Calculated properties

According to r²SCAN+rVV10, the band of the symmetric B-O stretch of OH bonded to B (mixed with the Si-O stretch of O bonded to B and Si; motion of the slab's own bonds; one mode per cell) at the reacting site before the step B-O-H* + Hf(NMe2)4 → B-O-Hf(NMe2)3* + HNMe2 (earlier: BCl3 binds at O-H and loses Cl as HCl, then H2O replaces the grafted group's Cl with OH, releasing HCl (twice)) on α-cristobalite SiO2(101) with 4.9 single silanols per nm² (1.6 nm² cell) (remark: such values missed their lab check in r2SCAN+rVV10; less sure, as it couples to atoms that were held) has a harmonic wavenumber of 752 cm^-1.